the first intermediate in the aqueous cleavage of the Ge-Ge bond of Ge(OGeH3)2(GeH3)-GeH3 (a cluster model of germanium under its native oxide) by HF2⁻ (3 further explicit waters, etchant at 1 mol/L, direct path with no adduct; at this point: with the bond broken and a new group on the center) was studied in B3LYP-D4/C-PCM, where its d(Ge–Ge) for the bond to the leaving group equals 4.205 angstrom, its Ge–F distance to the incoming group equals 1.801 angstrom and its ∠(new ligand–central atom–leaving group) equals 170 deg.

ZrO2 in the monoclinic P21/c phase (coherent with the (101) plane of the polar phase at -2% biaxial strain, in its own most stable orientation) was studied in r²SCAN+rVV10 (remark: the monoclinic phase is strongly distorted), where its mean bond distance of O to its bonded neighbours equals 2.125 angstrom.

An H atom (neighbours Zn at 1.53 Å (which has 2 O); nearest O at 2.53 and 2.85 Å) at an O vacancy holding one H (charge 0; as H on metal; the missing O was bonded to 1 Ga and 2 Zn; nearest metals Zn at 1.8 Å, Ga at 1.9 Å, Zn at 2.0 Å, Zn at 2.7 Å and Zn at 3.3 Å) in InGaZnO4 with an amorphous structure was studied in HSE06 on r²SCAN geometries (remark: a learned potential made the glass; it may ionize in a larger cell; this form is never the stable one in HSE06), where its s-channel spin population in the atom's projector augmented-wave sphere equals 0.036 electrons.

Within r²SCAN, an O atom (bonded to 2 In and 2 Ga; 3.71 Å from the defect) at an O vacancy (charge +2; the missing O was bonded to 2 In, 1 Ga and 1 Zn; nearest metals In at 2.4 Å, In at 2.5 Å, Ga at 2.6 Å, Zn at 2.9 Å and Zn at 3.0 Å) in amorphous 3:2:1 indium-gallium-zinc oxide (remark: such values missed their lab check; a learned potential made the glass; the sign means little, as η is near 1) is found to have a ¹⁷O quadrupole coupling C_Q (eQV_zz/h) of 1.98 MHz and an asymmetry η_Q of the quadrupole coupling tensor of 1.

The C(Si)–Mg(Si) complex in 4H-silicon carbide (4H polytype, charge -1, spin 1/2, on the quasi-cubic site of Si and the quasi-cubic site of Si, about C1 symmetry, nucleus: C with 4 C at 1.57 to 1.67 Å, part of the defect, 1.57 Å from the atom with the most spin) was studied in PBEsol on HSE06 geometries, where its carbon-13 contact hyperfine coupling equals -14.1 MHz, its axial component b of the carbon-13 hyperfine tensor (A∥ = a + 2b) equals 1.75 MHz and its Voronoi spin population of the atom equals 0.007 electrons.

Within ωB97X-D3(BJ), the gas-phase protolysis PtH(MeCp)(CH3)2 + H2 → PtH2(MeCp)(CH3) + CH4 is found to have a length of the reacting Pt–C bond in the first reactant of 2.06 angstrom, a Mayer bond order of the first reactant's reacting platinum–carbon bond of 0.92, an atomic charge of Pt in the first reactant from Hirshfeld population analysis of 0.41 e, a length of the reacting H–H bond in the second reactant of 0.76 angstrom and a MBO(H–H) for the reacting bond in the second reactant of 1.00.

Within LAK on r²SCAN geometries, an In atom (bonded to 4 O; 4.00 Å from the defect) at interstitial H (charge -1; as a hydroxyl; nearest metals In at 2.5 Å, In at 2.5 Å, In at 2.7 Å, Zn at 2.8 Å and In at 2.9 Å) in amorphous In-Zn oxide (In:Zn = 1:1) (remark: such values missed their lab check, which had only other elements; a learned potential made the glass; it may ionize in a larger cell; metals trap two of the electrons, and in HSE06 such forms are almost never as stable as charge +1) is found to have a C_Q (e²qQ/h) of ¹¹⁵In of -280 MHz.

Within r²SCAN+rVV10, the etch step Br2(g) → Br (on a further Ge) + Br (on a further Ge), with the surface's Ge-Ge and Ge-Ge parted, and Ge-F formed, and Ge-F parted (the first reaction of Br2 near the Ge-Ge back bond of (*Ge)GeF3; once the site has reacted with 2 F2) on Ge(111) with every top Ge atom bearing a single F (cell area 1.25 nm²) (remark: this method missed its lab check on barriers; an adsorbed atom starts beneath the surface; another bond may react more easily) is found to have an activation energy from the adsorbed state of 1.00 eV, a transition-state energy vs. reactants at infinite separation of 0.65 eV, a barrier height for the reverse reaction of 1.35 eV and an overall barrier height, max(E_j − E_i) for state j after state i of 1.00 eV.